Simulation summary

At the HISS level, AlNb4C2 in Cmcm, #63 shows a density of states within about 0.4 eV of the Fermi level of 0.309 states/eV per atom. At the DFT-HSE06 level, the VZrHfN3(010) surface in Imm2, #44 (d_slab = 8.9 Å) (remark: doubtful: it includes the strain energy of another functional's geometry) shows a surface energy of 1.5 J/m². According to DFT-r2SCAN, Y4Zn3Sn in R-3m has a density of states within about 0.4 eV of the Fermi level of 0.597 states/eV per atom. At the DFT-HSE06 level, neutral Pd on the Ca site (Pd_Ca) in GaCuPdCa in R3m, #160 (32-atom cell, μ_i = μ_i(pure element)) (remark: doubtful: it includes the strain energy of another functional's geometry) shows a formation energy of 1.7 eV. At the DFT-HSE06 level, Ca3PClI2 in P4/mmm shows a density of 3.309 g/cm³, a mean distance to the nearest neighbour of 2.977 Å, a lattice constant a of 5.955 Å, a lattice constant c of 6.233 Å and a mean distance from I to its 4 nearest neighbours of 3.047 Å. At the LAK level, a neutral O monovacancy (V_O) (3-fold site) in alumina in Cm, #8 (30-site supercell, μ_O at the O-rich limit) (remark: doubtful: it includes the strain energy of another functional's geometry) shows a formation energy of 7.2 eV. According to rSCAN, CaMg3F8 in Pm-3m (remark: doubtful: it includes the strain energy of another functional's geometry) has an energy of mixing from CaF2 and MgF2 in the Fm-3m structure of 39.70 meV/atom. At the DFT-HSE06 level, the Mg2CaAsSb(11-20) surface in P3m1, #156 (d_slab = 11.2 Å) shows an ionization energy of 4.7 eV. At the DFT-r2SCAN level, C substituting for N in Li7AuN2 in Cmmm (1 in 12) shows a substitution energy of 3.7 eV. According to DFT-r2SCAN, the (311) face of cuprite (cuprous oxide) (d_slab = 6.4 Å) has a surface energy of 1.0 J/m². According to optB86b-vdW, Ba substituting for La in La2Ni2Au in Cmmm (25% Ba) has a density of states within about 0.4 eV of the Fermi level of 0.774 states/eV per atom. At the optPBE-vdW level, a Cd dopant on an Au site (Cd_Au) in Ga6AuCa in P4/mmm, #123 (1/4 substitution) (remark: doubtful: it includes the strain energy of another functional's geometry) shows a substitution energy of 1.1 eV.